Calculated properties

1. In_P near the Al2O3/InP(001) interface with In termination of the InP, 1.1 Å into the InP from interface 2, the lower cation-terminated (001) face of InP against Al2O3, at a site bonded to 4 In, Fermi level at the VBM of InP, against tetragonal In and black P: r2SCAN (remark: one site in one model; not checked against measurements) formation energy for a defect charge of -1 2.60 eV
2. Ru (P63/mmc), interstitial S atom, p(H2S) = p(H2) = 1 bar, assuming no compound formation: r2SCAN (remark: not checked against measurements; the small cell strains the interstitial, raising its energy) log10 of the sulfur solubility (atoms per host atom) at 100 °C -59.4, log10 of the sulfur solubility (atoms per host atom) at 400 °C -34.3, log10 of the sulfur solubility (atoms per host atom) at 800 °C -22.6
3. the aqueous cleavage of the Ge-H bond of GeH2(GeH3)-H (a cluster model of germanium) by water (helped by NH3), 3 further explicit waters, etchant at 1 mol/L, direct path with no adduct: LC-ωPBE-D3(BJ)/SMD//B3LYP-D4 (remark: this method missed its lab check; ωB97M-V's barriers for Ge and SiGe are far above those from measured etch rates) ΔG‡(25 °C, largest rise from reactants or any earlier minimum) 147.4 kJ mol⁻¹, log10 of the per-bond transition state theory rate in s⁻¹ at 25 °C in 1 M etchant -13.0
4. clean (110) surface of tungsten, one impact of a neutral 75 eV Ar atom, normal incidence, impact parameters 0.87 Å to top-layer W and 0.84 Å to W at depth 2.1 Å, slab at 0 K, depth measured from the topmost host atom, positive inward: r2SCAN molecular dynamics (remark: one trajectory, not a mean) increase in potential energy at t = 113.4 fs 30.60 eV, increase in potential energy at t = 700 fs 10.76 eV
5. a shorted capacitor of wurtzite Ga0.67Sc0.33N (0001) between Ni-ended NiAl(001) electrodes, 8 cation planes thick, ordered alloy with zigzag chains of the rarer cation, CsCl-type NiAl strained to fit the film, abrupt single-domain model: PBEsol on r2SCAN+rVV10 geometries (remark: the same calculation in r2SCAN+rVV10 missed its lab check; includes any change in the interface's bonding) change in the interfacial barrier EC − EF on ferroelectric switching (P away from minus toward the electrode) 0.38 eV
6. 4H-SiC, Mg-P pair (Mg_Si–P_Si), 4H polytype, charge 0, spin 1/2, on the quasi-cubic site of Si and the quasi-cubic site of Si, about C1 symmetry, nucleus: Si with 4 C at 1.87 to 1.89 Å, 1.87 Å from the atom with the most spin: PBEsol on HSE06 geometries integrated spin magnetization in the atom's Voronoi volume 0.010 electrons
7. a shorted capacitor of wurtzite Al0.67Sc0.33N (0001) between W(110) electrodes, 8 cation planes thick, ordered alloy with zigzag chains of the rarer cation, bcc W strained to fit the film, abrupt single-domain model, with 1/3 N removed for each outermost cation at its top interface, polarized away from the top interface, planes counted from the interface that the polarization points away from: r2SCAN+rVV10 (remark: not checked against measurements) polar cation–anion offset (out of plane, cation plane no. 2) 0.52 Å, polar cation–anion offset (out of plane, cation plane no. 3) 0.52 Å, polar cation–anion offset (out of plane, cation plane no. 4) 0.52 Å, polar cation–anion offset (out of plane, cation plane no. 5) 0.52 Å, polar cation–anion offset (out of plane, cation plane no. 6) 0.52 Å, polar cation–anion offset (out of plane, cation plane no. 7) 0.52 Å
8. adsorbate-free wurtzite-type ZnO(10-10), etch step CF3I(g) → CF3 (on 1 O) + I (on 2 Zn) (CF3I breaking its C-I bond), A_cell = 1.34 nm²: HSE06-D3(BJ)//r2SCAN+rVV10 theoretical energy gap Eg of the thin slab with its surface states prior to the reaction 2.51 eV, vacuum-aligned HOMO level of the starting slab -6.72 eV, lowest unoccupied orbital energy of the initial slab on the absolute vacuum scale -4.22 eV, theoretical electronic gap of the thin slab model at the TS geometry, counting surface states 1.88 eV, theoretical electronic gap of the thin slab model with surface-bound products, counting surface states 2.56 eV
9. Σ7 (321) symmetric tilt boundary about [-111] in CsCl-type RuAl with cobalt in place of ruthenium, 1.0 solute atoms/nm²: r2SCAN + Landauer transport (remark: this method missed its lab check on pure metals' clean boundaries; what a magnetic solute adds depends strongly on the functional; the functionals differ on the solute's moment; may not be converged) ΔRA relative to the clean boundary -0.1 fΩ m², AR 1.02 fΩ m², mean electron reflectivity 58.3 %, Landauer conductance per unit area 0.5706 ×10¹⁵ S/m²
10. Sr-substituted polar orthorhombic Hf0.5Zr0.5O2 with Sr on 6.25% of cation sites and 3.12% of the O sites vacant to compensate it, epitaxial constraint: polar phase (111), biaxial strain -2%, orientation of lowest energy for this phase, 1 SQS, Hf15Zr15Sr2O62: PBEsol (remark: not checked against measurements) total energy difference with respect to the Pca2_1 ferroelectric film 0.0 meV per formula unit
11. the gas-phase oxidative addition RhCl3 + CH4 → RhH(CH3)Cl3: ωB97M-V//ωB97X-D3(BJ) (remark: this method missed its lab check on transition metals' reaction enthalpies; a ground state's spin is unsure; a species has a lower, rearranged form; a species is a high-lying triplet, not what would really form) enthalpy change of the reaction at 298 K 115.6 kJ mol⁻¹, free enthalpy of reaction ΔrG at 100 °C and 1 bar 160.5 kJ mol⁻¹, free enthalpy of reaction ΔrG at 200 °C and 1 bar 172.4 kJ mol⁻¹, free enthalpy of reaction ΔrG at 300 °C and 1 bar 184.0 kJ mol⁻¹, free enthalpy of reaction ΔrG at 400 °C and 1 bar 195.3 kJ mol⁻¹
12. the intermediate in the aqueous cleavage of the In-As bond of In(OH)2(H2O)-AsH2 (a cluster model of InAs) by acid hydrolysis with H3O⁺, 6 further explicit waters, etchant at 1 mol/L, hydrolysis; at this point: with the bond whole and no new group other than water on the metal: B3LYP-D4/C-PCM In–As distance to the leaving group 2.764 Å